Calculated properties

With r2SCAN ΔSCF on r2SCAN+rVV10 geometries, we obtain for a surface Ni atom (bonded to H and 4 Si, and to Si of the adsorbate; 0.1 Å above the adsorbate-free surface's top heavy atom) beside reacted SiH2 (split into SiH (on Ni and Si) and H (on Ni)) on bare NiSi(010), in the setting Pnma, whose b is the shortest axis (coverage 0.89 per nm²) (remark: its lab check passed, but had no case like this; the thin slab distorts; the surface is metastable, as it has a lower form; its calibration, in a metal, may not carry over; other products may be lower) a Ni 2p3/2 core-electron binding energy (CEBE) from E<sub>F</sub> on a scale anchored to one measured line of 853.51 eV.

With PBEsol ΔSCF on r2SCAN+rVV10 geometries, we obtain for a surface Ni atom (bonded to 6 Al and 4 Ni, and to Sn of the adsorbate; 0.2 Å below the adsorbate-free surface's top heavy atom) beside intact adsorbed SnCl4 on clean NiAl(110) surface (surface concentration Γ = 1.08 nm⁻²) (remark: its lab check passed, but had no case like this; partly dissociated, with a bond stretched by over 18%; at best metastable, as a reacted form is lower) a Ni 2p3/2 core-electron binding energy (CEBE) from E<sub>F</sub> on a scale anchored to one measured line of 852.99 eV and a Ni 2p3/2 BE shift from the substrate signal of 0.12 eV.